tetragonal PtRh (P4/mmm) by r²SCAN (remark: without LO-TO splitting) -> ω_max(Γ) 218 cm-1